{"compound": "InMnF5", "space_group": "C2/c, monoclinic", "method": "HSE06", "max abs(m) in Mn atomic spheres [μB]": 4.18}
{"compound": "Ir5PtAl6", "space_group": "Cmmm", "method": "r²SCAN", "average volume per atom [Å3/atom]": 13.6}